formula; theory; remark; thermochemical threshold energy at 0 K [eV]
the gas-phase ion-pair formation e⁻ + BrF5 → BrF4⁺ + F⁻ + e⁻; B2GP-PLYP-D3(BJ)//ωB97X-D3(BJ); not checked against measurements; 9.84
the gas-phase dissociative ionization e⁻ + CrOF3 → CrF3⁺ + O + 2 e⁻; PBE0-D3(BJ)//ωB97X-D3(BJ); not checked against measurements; 14.89